Calculated properties

We ran r²SCAN on Mg$_{3}$Co$_{2}$P$_{2}$ (Cmcm) and found that its mean Bader charge (Mg) is 1.60 e, its mean Bader charge (Co) is -0.84 e and its mean Bader charge (P) is -1.56 e. When Y$_{4}$CoPd$_{3}$ (P4/mmm) is calculated with r²SCAN, the volume is 21.0 Å³/atom.